{"compound": "Co3Fe6Ti", "space_group": "P4/mmm", "method": "DFT-PBE", "magnetic moment [μ_B/atom]": 1.91}
{"compound": "FeCoP", "space_group": "Pnma", "method": "DFT-PBE", "magnetic moment [μ_B/atom]": 0.68}